Calculated properties

compound; symmetry; functional; remark; lowest optical phonon at the zone centre (negative if imaginary) [cm⁻¹]
MnGe3Se3Te; P4/mmm, tetragonal; MACE-MPA-0 (machine-learned potential); not the ground state; -82.72